formula & space group & case & theory & result \\
\hline
barium osmium fluoride (BaOsF$_6$) & R-3m, #166 & - & SevenNet-l3i5+D3(BJ) (machine-learned potential) & shear modulus (Hill average) 17.81 GPa; Young's modulus (Hill average) 47.71 GPa; elastic constant C11 70.34 GPa; elastic constant C12 37.24 GPa; elastic constant C13 33.05 GPa; elastic constant C33 101.2 GPa \\
β-TiAl$_2$O$_5$ & Cmcm, #63 & substitutional B impurity at the Al site, 1 of 12 replaced & MACE-MPA-0 (machine-learned potential) & substitution energy 3.05 eV \\